Calculated properties

With DFT-r2SCAN, we obtain for MgHf4GaC2 [P-6m2] an unscreened free-carrier plasma energy ħω_p of 4.03 eV, a smallest principal value of unscreened ħω_p of 1.56 eV, a lowest bulk plasmon energy of 16.02 eV, a −ε1/ε2 at 633 nm of 0.06, a total solar absorptance of an opaque surface of 47 % and a light transmittance τv of a 10 nm layer of 36 %. With DFT-r2SCAN, we obtain for HfMoSn₄ [I4/mcm] an unscreened free-carrier plasma energy ħω_p of 2.65 eV, a lowest bulk plasmon energy of 15.42 eV, a total solar absorptance of an opaque surface of 44 %, a light transmittance τv of a 10 nm layer of 18 %, a hyperbolic spectral bandwidth Δ(ħω) of 0.00 eV and an average imaginary part of the interband relative permittivity (800–2500 nm) of 32. With DFT-r2SCAN, we obtain for Hf₄NbAl₃ [P4/mmm] an unscreened free-carrier plasma energy ħω_p of 2.30 eV, a smallest principal value of unscreened ħω_p of 2.07 eV, a lowest bulk plasmon energy of 16.08 eV, a total solar absorptance of an opaque surface of 42 %, a light transmittance τv of a 10 nm layer of 15 % and a hyperbolic spectral bandwidth Δ(ħω) of 0.00 eV. Calculations on LaNiPtAl₅ [Imm2] with DFT-r2SCAN yield an unscreened free-carrier plasma energy ħω_p of 4.85 eV, a smallest principal value of unscreened ħω_p of 4.35 eV, a lowest bulk plasmon energy of 14.89 eV, a total solar absorptance of an opaque surface of 42 %, a light transmittance τv of a 10 nm layer of 20 % and a hyperbolic spectral bandwidth Δ(ħω) of 0.00 eV. Calculations on MgAu₇ [I4/mmm] with DFT-r2SCAN yield an unscreened free-carrier plasma energy ħω_p of 7.29 eV, a smallest principal value of unscreened ħω_p of 6.66 eV, a −ε1/ε2 at 633 nm of 3.2, a total solar absorptance of an opaque surface of 22 %, a light transmittance τv of a 10 nm layer of 54 % and a hyperbolic spectral bandwidth Δ(ħω) of 0.00 eV. With DFT-r2SCAN, we obtain for Y₃NiAl [Pnma] an unscreened free-carrier plasma energy ħω_p of 2.58 eV, a smallest principal value of unscreened ħω_p of 1.78 eV, a lowest bulk plasmon energy of 12.86 eV, a −ε1/ε2 at 633 nm of 0.16, a total solar absorptance of an opaque surface of 40 % and a light transmittance τv of a 10 nm layer of 28 %. With DFT-r2SCAN, we obtain for SrRuAl11 [C2/m] an unscreened free-carrier plasma energy ħω_p of 5.06 eV, a smallest principal value of unscreened ħω_p of 3.92 eV, a lowest bulk plasmon energy of 15.50 eV, a −ε1/ε2 at 633 nm of 0.41, a total solar absorptance of an opaque surface of 28 % and a light transmittance τv of a 10 nm layer of 13 %. Calculations on FeRhIr₂ [I4/mmm] with DFT-r2SCAN yield an unscreened free-carrier plasma energy ħω_p of 5.75 eV, a smallest principal value of unscreened ħω_p of 5.16 eV, a −ε1/ε2 at 633 nm of 0.28, a total solar absorptance of an opaque surface of 27 %, a light transmittance τv of a 10 nm layer of 8 % and a hyperbolic spectral bandwidth Δ(ħω) of 0.00 eV. With DFT-r2SCAN, we obtain for Sr4PdAg3 [Pmm2] an unscreened free-carrier plasma energy ħω_p of 3.80 eV, a smallest principal value of unscreened ħω_p of 2.94 eV, a lowest bulk plasmon energy of 5.83 eV, a −ε1/ε2 at 633 nm of 0.64, a total solar absorptance of an opaque surface of 40 % and a light transmittance τv of a 10 nm layer of 44 %. Calculations on Ti₃Pd₂Al₃ [Immm] with DFT-r2SCAN yield an unscreened free-carrier plasma energy ħω_p of 2.60 eV, a smallest principal value of unscreened ħω_p of 2.14 eV, a lowest bulk plasmon energy of 15.32 eV, a −ε1/ε2 at 633 nm of 0.05, a total solar absorptance of an opaque surface of 42 % and a light transmittance τv of a 10 nm layer of 23 %. Calculations on YIn₂Al [P4/mmm] with DFT-r2SCAN yield an unscreened free-carrier plasma energy ħω_p of 6.29 eV, a smallest principal value of unscreened ħω_p of 6.02 eV, a lowest bulk plasmon energy of 12.77 eV, a −ε1/ε2 at 633 nm of 0.28, a total solar absorptance of an opaque surface of 32 % and a light transmittance τv of a 10 nm layer of 13 %. Calculations on WMo14Al [P4/mmm] with DFT-r2SCAN yield an unscreened free-carrier plasma energy ħω_p of 4.54 eV, a lowest bulk plasmon energy of 15.70 eV, a −ε1/ε2 at 633 nm of 0.14, a total solar absorptance of an opaque surface of 34 %, a light transmittance τv of a 10 nm layer of 16 % and a hyperbolic spectral bandwidth Δ(ħω) of 0.00 eV. With DFT-r2SCAN, we obtain for Zr₂Ru₅ZnB₂ [P4/mbm] an unscreened free-carrier plasma energy ħω_p of 3.51 eV, a smallest principal value of unscreened ħω_p of 2.91 eV, a lowest bulk plasmon energy of 14.58 eV, a total solar absorptance of an opaque surface of 45 %, a light transmittance τv of a 10 nm layer of 24 % and a hyperbolic spectral bandwidth Δ(ħω) of 0.00 eV. Calculations on Ba₂PtBi₃ [Fmmm] with r2SCAN+rVV10 yield an unscreened free-carrier plasma energy ħω_p of 2.99 eV, a smallest principal value of unscreened ħω_p of 1.47 eV, a lowest bulk plasmon energy of 10.09 eV, a total solar absorptance of an opaque surface of 55 %, a light transmittance τv of a 10 nm layer of 33 % and a hyperbolic spectral bandwidth Δ(ħω) of 0.00 eV. With DFT-r2SCAN, we obtain for Rh7Al3 [C2/m] an unscreened free-carrier plasma energy ħω_p of 3.54 eV, a smallest principal value of unscreened ħω_p of 2.43 eV, a lowest bulk plasmon energy of 19.94 eV, a −ε1/ε2 at 633 nm of 0.26, a total solar absorptance of an opaque surface of 33 % and a light transmittance τv of a 10 nm layer of 15 %. Calculations on La₃Al₄Sn₂ [P-62m] with DFT-r2SCAN yield an unscreened free-carrier plasma energy ħω_p of 1.98 eV, a smallest principal value of unscreened ħω_p of 1.37 eV, a lowest bulk plasmon energy of 13.11 eV, a total solar absorptance of an opaque surface of 40 %, a light transmittance τv of a 10 nm layer of 15 % and a hyperbolic spectral bandwidth Δ(ħω) of 0.00 eV. Calculations on V₃Ru₃Si₂ [R3m] with DFT-r2SCAN yield an unscreened free-carrier plasma energy ħω_p of 1.98 eV, a smallest principal value of unscreened ħω_p of 1.90 eV, a lowest bulk plasmon energy of 20.91 eV, a total solar absorptance of an opaque surface of 44 %, a light transmittance τv of a 10 nm layer of 12 % and a hyperbolic spectral bandwidth Δ(ħω) of 0.00 eV. Calculations on FeNiRuGe [F-43m] with DFT-r2SCAN yield an unscreened free-carrier plasma energy ħω_p of 5.02 eV, a lowest bulk plasmon energy of 19.79 eV, a total solar absorptance of an opaque surface of 46 %, a light transmittance τv of a 10 nm layer of 17 % and an average imaginary part of the interband relative permittivity (800–2500 nm) of 16. With DFT-r2SCAN, we obtain for Ni₂TiSi [P6₃/mmc] an unscreened free-carrier plasma energy ħω_p of 2.97 eV, a smallest principal value of unscreened ħω_p of 2.06 eV, a lowest bulk plasmon energy of 17.08 eV, a total solar absorptance of an opaque surface of 48 %, a light transmittance τv of a 10 nm layer of 17 % and a hyperbolic spectral bandwidth Δ(ħω) of 0.03 eV. With DFT-r2SCAN, we obtain for Ca2Rh2O7 [Fd-3m] an unscreened free-carrier plasma energy ħω_p of 1.51 eV, a lowest bulk plasmon energy of 11.68 eV, a total solar absorptance of an opaque surface of 65 %, a light transmittance τv of a 10 nm layer of 79 % and an average imaginary part of the interband relative permittivity (800–2500 nm) of 13. With DFT-r2SCAN, we obtain for BaMgAg4In2 [R-3m] an unscreened free-carrier plasma energy ħω_p of 5.11 eV, a smallest principal value of unscreened ħω_p of 3.05 eV, a lowest bulk plasmon energy of 7.74 eV, a −ε1/ε2 at 633 nm of 0.78, a total solar absorptance of an opaque surface of 31 % and a light transmittance τv of a 10 nm layer of 33 %. Calculations on Ba12Ga3O4 [Im-3] with r2SCAN+rVV10 yield an unscreened free-carrier plasma energy ħω_p of 1.70 eV, a total solar absorptance of an opaque surface of 53 %, a light transmittance τv of a 10 nm layer of 45 % and an average imaginary part of the interband relative permittivity (800–2500 nm) of 23. Calculations on CaAgIn [Imm2] with DFT-r2SCAN yield an unscreened free-carrier plasma energy ħω_p of 4.15 eV, a smallest principal value of unscreened ħω_p of 3.13 eV, a lowest bulk plasmon energy of 10.74 eV, a −ε1/ε2 at 633 nm of 0.52, a total solar absorptance of an opaque surface of 37 % and a light transmittance τv of a 10 nm layer of 27 %. Calculations on HfNbSb [Pmmn] with DFT-r2SCAN yield an unscreened free-carrier plasma energy ħω_p of 2.62 eV, a smallest principal value of unscreened ħω_p of 2.07 eV, a lowest bulk plasmon energy of 18.95 eV, a total solar absorptance of an opaque surface of 45 %, a light transmittance τv of a 10 nm layer of 20 % and a hyperbolic spectral bandwidth Δ(ħω) of 0.00 eV. Calculations on Y₂CuZn₃Al₄ [P-4m2] with DFT-r2SCAN yield an unscreened free-carrier plasma energy ħω_p of 5.15 eV, a smallest principal value of unscreened ħω_p of 5.00 eV, a lowest bulk plasmon energy of 13.90 eV, a total solar absorptance of an opaque surface of 41 %, a light transmittance τv of a 10 nm layer of 21 % and a hyperbolic spectral bandwidth Δ(ħω) of 0.00 eV. Calculations on CaPdAs [P6₃/mmc] with DFT-r2SCAN yield an unscreened free-carrier plasma energy ħω_p of 5.01 eV, a smallest principal value of unscreened ħω_p of 2.04 eV, a lowest bulk plasmon energy of 1.82 eV, a width of the transparent region above the plasmon frequency of 0.00 eV, a total solar absorptance of an opaque surface of 48 % and a light transmittance τv of a 10 nm layer of 42 %. Calculations on Hf4Ni2SbAs [Pm] with DFT-r2SCAN yield an unscreened free-carrier plasma energy ħω_p of 2.91 eV, a smallest principal value of unscreened ħω_p of 1.88 eV, a lowest bulk plasmon energy of 18.08 eV, a total solar absorptance of an opaque surface of 49 %, a light transmittance τv of a 10 nm layer of 34 % and a hyperbolic spectral bandwidth Δ(ħω) of 0.00 eV. Calculations on Pt6BBi2 [C2/m] with DFT-r2SCAN yield an unscreened free-carrier plasma energy ħω_p of 3.45 eV, a smallest principal value of unscreened ħω_p of 3.33 eV, a lowest bulk plasmon energy of 13.28 eV, a total solar absorptance of an opaque surface of 39 %, a light transmittance τv of a 10 nm layer of 14 % and a hyperbolic spectral bandwidth Δ(ħω) of 0.00 eV. With DFT-r2SCAN, we obtain for La2Pd6Sn [P-3m1] an unscreened free-carrier plasma energy ħω_p of 3.52 eV, a smallest principal value of unscreened ħω_p of 2.93 eV, a lowest bulk plasmon energy of 10.36 eV, a total solar absorptance of an opaque surface of 45 %, a light transmittance τv of a 10 nm layer of 25 % and a hyperbolic spectral bandwidth Δ(ħω) of 0.00 eV. With DFT-r2SCAN, we obtain for TiPt₄Zn₃ [Pmma] an unscreened free-carrier plasma energy ħω_p of 4.08 eV, a smallest principal value of unscreened ħω_p of 3.52 eV, a lowest bulk plasmon energy of 13.29 eV, a total solar absorptance of an opaque surface of 41 %, a light transmittance τv of a 10 nm layer of 21 % and a hyperbolic spectral bandwidth Δ(ħω) of 0.00 eV. With DFT-r2SCAN, we obtain for NbCo₈ [I4/mmm] an unscreened free-carrier plasma energy ħω_p of 3.94 eV, a smallest principal value of unscreened ħω_p of 3.55 eV, a lowest bulk plasmon energy of 12.50 eV, a total solar absorptance of an opaque surface of 36 %, a light transmittance τv of a 10 nm layer of 15 % and a hyperbolic spectral bandwidth Δ(ħω) of 0.00 eV. With DFT-r2SCAN, we obtain for Sc₃Zr₂ [C2/c] an unscreened free-carrier plasma energy ħω_p of 2.23 eV, a smallest principal value of unscreened ħω_p of 2.10 eV, a lowest bulk plasmon energy of 8.33 eV, a total solar absorptance of an opaque surface of 42 %, a light transmittance τv of a 10 nm layer of 20 % and a hyperbolic spectral bandwidth Δ(ħω) of 0.00 eV.